Simulation summary

According to DFT-r2SCAN, the Σ3 (111)[1-10] symmetric tilt CSL boundary in CsCl-type IrAl with Ir substituted by Ni (substituting on the most open Ir site, one solute atom per 0.62 nm²) (remark: not checked against measurements) has a segregation energy from a substitutional site in bulk IrAl (negative if bound) of -0.26 eV.